Simulation summary

- beta-Si3N4, Al at the Si position complexed with Al at the Si position (Al_{Si}–Al_{Si}), charge -1, spin 1/2, about Cs symmetry, nucleus: Si with 4 N at 1.72 to 1.73 Å, 1.73 Å from the atom with the most spin: DD-PBE0 on HSE06 geometries (remark: the isotropic part lacks core polarization) isotropic ²⁹Si hyperfine coupling a 30.1 MHz, axial ²⁹Si hyperfine coupling b (A∥ = a + 2b) 0.38 MHz
- 4H-SiC in P63mc, no. 186, Sc at the Si position complexed with Sc at the Si position (Sc_{Si}–Sc_{Si}), 4H polytype, charge -1, spin 1/2, on the quasi-cubic site of Si and the quasi-cubic site of Si, about C1 symmetry, nucleus: Si with 4 C at 1.81 to 1.89 Å, 1.81 Å from the atom with the most spin, mean of 2 alike: DD-PBE0 on HSE06 geometries (remark: the isotropic part lacks core polarization) isotropic ²⁹Si hyperfine coupling a 25.2 MHz, axial ²⁹Si hyperfine coupling b (A∥ = a + 2b) 0.37 MHz